Mg$_{3}$O$_{4}$Zn (P-6m2, no. 187)
functional: rigid-ion Morse (force field)
volume: 11 Å^3/atom

CuK$_{2}$Sb (Cmcm, no. 63)
functional: PBE
volumetric mass density: 3.290 g cm⁻³
avg. NN distance r$_{NN}$: 3.057 angstrom
lattice parameter a: 10.63 angstrom
length of lattice vector b: 7.943 angstrom
lattice parameter c: 6.302 angstrom
average distance from the Cu site to its 2 nearest neighbors: 2.528 angstrom

WTi2VSe8 (Cmm2)
functional: r2SCAN+rVV10
magnetic moment per atom: 0.2 Bohr magnetons per atom

AlCu$_{2}$InO$_{4}$ (Imm2, no. 44), under biaxial strain of +0.5% in the (100) plane
functional: PBE
longest Al–neighbour distance in the first coordination sphere: 2.007 angstrom
lattice strain perpendicular to the (100) planes: -0.402 %